Calculated properties

- LiFeSi₂O₆ pyroxene in P2₁/c: r2SCAN+U distance to the next valence band of its spin 0.00 eV
- tetragonal In₄GaSn in P4/mmm: r²SCAN resistivity times mean free path along worst axis 7.90 ×10⁻¹⁶ Ω m²
- tetragonal SrMg₂In₂ in P4/nmm: r²SCAN electrons per atom (filled shells, In 5s) 1.5, band centre from the Fermi level (filled shells, In 5s) -5.36 eV, electrons per atom (filled shells, In 5p) 3.2, band centre from the Fermi level (filled shells, In 5p) -1.67 eV
- monoclinic Ti₆VS₁₂ in C2/m: r²SCAN mean Bader charge (Ti) 1.80 e, mean Bader charge (V) 1.41 e, mean Bader charge (S) -1.02 e
- tetragonal Sc₂Ru₅ZnB₂ in P4/mbm: r²SCAN interband ε2 (0.5 eV) 90, interband ε2 (0.75 eV) 44, interband ε2 (1 eV) 51, interband ε2 (1.25 eV) 32, interband ε2 (1.5 eV) 20, interband ε2 (2 eV) 14
- rhombohedral CdAt₂ in R3̄m: r2SCAN + SOC valence spin splitting 0.00 meV, valence spin splitting coefficient α 0.00 eV Å, conduction spin splitting 0.00 meV, conduction spin splitting coefficient α 0.00 eV Å
- Ba2YTiO6 in Fm-3m: r²SCAN shear modulus 71.7 GPa, Young's modulus 183 GPa, Poisson ratio 0.28, density 5.71 g/cm³, hydrostatic bulk modulus 139 GPa, universal anisotropy index 0.27
- monoclinic C₁₆H₁₄Cl₂Cu₂N₂O₂ in P2₁/c: r2SCAN+rVV10 shifted to the HSE06 gap onset of direct absorption at 1 per μm 2.80 eV, calculated onset above band gap 0.00 eV, onset of direct absorption at 10 per μm 2.97 eV, direct absorption at 589 nm 0.00 per μm, efficiency of an ideal solar cell 0.5 μm thick by direct absorption 7.1 %
- cubic KRaAmWO₆ in F4̄3m: HSE calculated band gap 2.18 eV
- triclinic C₂₈H₁₆Br₄N₄ in P1̄: r2SCAN+rVV10 formation energy 0.12 eV per atom
- tetragonal Sc₂MnAg in P4/mmm: r²SCAN magnetisation 0.49 T, spin polarisation at Fermi level -24 %
- rhombohedral Zr₂V₃Co in R3̄m: r²SCAN absorption of a small sphere in water (400 to 700 nm) 12 μm²/μm³, absorption of a small sphere in water (700 to 1350 nm) 2.8 μm²/μm³